| Compound | Space group | Functional | Calculated bandgap energy [eV] |
|---|---|---|---|
| Rb3ReO5 | P21 | r2SCAN0 | 5.39 |